RPBE//rev-vdW-DF2 gives the surface reaction CH₃CH₂I(ad) → CH₂CH₂I(ad) + H(ad) on ethylbenzene-modified Ru(0001) (1.3 molecules nm⁻²) (1.59 nm² cell, PhEt: ethylbenzene) (remark: a reactant or product has no intact minimum; the clean surface's cell may differ in width; the clean surface's value is doubtful; further bonds break past the saddle) a ΔΔE_TS (covered − clean, each vs. gas phase) of 0.35 eV.

rev-vdW-DF2 predicts that the reaction Rh(Me-amd)(CO)2* → Rh(CO)2* + Me-amd* on Rh(111) precovered with 10.2 Si per nm² (1.57 nm² cell, Me-amd: N,N'-dimethylacetamidinate) (remark: this method missed its lab check on clean surfaces' barriers; the surface itself rearranges; it binds differently on the clean surface) has a ΔΔE_TS (covered − clean, each vs. gas phase) of -0.08 eV.